Formula  Symmetry  Case  Method  Result
tetragonal RuCuAl4  P4/nmm, #129  -  PET-OMat-S (machine-learned potential)  C11 149.5 GPa; C12 80.00 GPa; C13 90.15 GPa; C33 143.7 GPa; C44 -2.14 GPa
rhombohedral ScInN2  R-3m, #166  Hf_Sc defect, substitution level 1/7  DFT-PBEsol  calculated largest energy gap near the Fermi level 1.784 eV; calculated gap between the highest occupied and lowest unoccupied levels 0.000 eV